Calculations on PbZrTeSe<sub>6</sub> (space group Cm, monoclinic) with MACE-MPA-0 (machine-learned potential) yield a Debye temperature from elastic constants of 122.0 K.
With MACE-MPA-0 (machine-learned potential), we obtain for Al<sub>2</sub>NP (space group Pmm2, orthorhombic) a Debye temperature from elastic constants of 601.8 K.
With PBEsol, we obtain for BaScAuTe3 (space group Cmcm) a Debye temperature from elastic constants of 179.7 K.
With CAM-B3LYP, we obtain for AuRb<sub>2</sub>I (space group Cmcm, orthorhombic) a Debye temperature from elastic constants of 99.48 K.
With PET-MAD-S 1.6 (machine-learned potential), we obtain for BiCu<sub>2</sub>LiS<sub>4</sub> (space group I-42m, tetragonal) a Debye temperature from elastic constants of 235.8 K.
With PBEsol, we obtain for AlCoPtTa (space group P4mm, tetragonal) a Debye temperature from elastic constants of 389.9 K.
With PBEsol, we obtain for ZnIr<sub>2</sub>Mo (space group P4/mmm, tetragonal) a Debye temperature from elastic constants of 401.0 K.
With HSE06, we obtain for BaSr3SnGe3 (space group Pmm2) a Debye temperature from elastic constants of 241.1 K.
Calculations on W2VSi6 (space group C222) with PBEsol yield a Debye temperature from elastic constants of 625.5 K.
With PBEsol, we obtain for AlAgIrMg (space group F-43m, cubic) a Debye temperature from elastic constants of 295.2 K.
With PBEsol, we obtain for Ag<sub>2</sub>MgGeSe<sub>4</sub> (space group I-4, tetragonal) a Debye temperature from elastic constants of 191.9 K.
With PBEsol, we obtain for VNb<sub>3</sub>C<sub>2</sub>N<sub>2</sub> (space group Pmm2, orthorhombic) a Debye temperature from elastic constants of 740.0 K.
With HSE06, we obtain for Ag<sub>2</sub>LaCd (space group R-3m, rhombohedral) a Debye temperature from elastic constants of 167.0 K.
Calculations on CdAg<sub>2</sub>GeS<sub>3</sub>Se (space group Cm, monoclinic) with PBEsol yield a Debye temperature from elastic constants of 212.9 K.
With PET-OMat-S (machine-learned potential), we obtain for ordered InAs<sub>0.4</sub>Sb<sub>0.6</sub> (space group Imm2, orthorhombic) a Debye temperature from elastic constants of 202.4 K.
With PBEsol, we obtain for Cd2Hg2ZnS5 (space group Imm2) a Debye temperature from elastic constants of 209.0 K.
With PET-OMat-S (machine-learned potential), we obtain for GaIn<sub>4</sub>BSb<sub>6</sub> (space group C222, orthorhombic) a Debye temperature from elastic constants of 207.3 K.
Calculations on Ba4PbTe5 (space group I4/mmm) with PBEsol yield a Debye temperature from elastic constants of 170.7 K.
Calculations on AgScBaTe<sub>3</sub> (space group Cmcm, orthorhombic) with PET-MAD-S 1.6 (machine-learned potential) yield a Debye temperature from elastic constants of 196.8 K.
With PET-OMat-S+D3(BJ) (machine-learned potential), we obtain for AlAsO<sub>4</sub> (space group I4<sub>1</sub>md, tetragonal) a Debye temperature from elastic constants of 733.7 K.
Calculations on TaTi<sub>2</sub>Sb (space group P4/mmm, tetragonal) with PBEsol yield a Debye temperature from elastic constants of 372.0 K.
Calculations on Zr2GaN (space group R-3m) with HSE06 yield a Debye temperature from elastic constants of 472.7 K.
With PBEsol, we obtain for HfLi<sub>2</sub>Na<sub>2</sub>O<sub>4</sub> (space group C2/m, monoclinic) a Debye temperature from elastic constants of 448.5 K.
Calculations on SnRbAs (space group R3m, rhombohedral) with PBEsol yield a Debye temperature from elastic constants of 196.5 K.